monoclinic Mn₄Pd₈MgZnBi₂ (C2/m) | DFT (PBEsol) | mean distance from the Zn site to its 8 nearest neighbours: 2.635 Å